{"compound": "isolated Ag adatom on Co(0001) under 1.5% biaxial tensile strain", "method": "RPBE", "shortest interatomic distance to Co at the top of the lowest hopping barrier [angstrom]": 2.60, "adatom z coordinate at the saddle point of the easiest hop, with the clean surface's topmost atom at z = 0 [angstrom]": 2.22, "Bader charge at the transition state for the most favourable hop [e]": -0.02, "magnitude of the adatom's Hirshfeld spin moment at the transition state of the lowest-barrier hop [μ_B]": 0.01}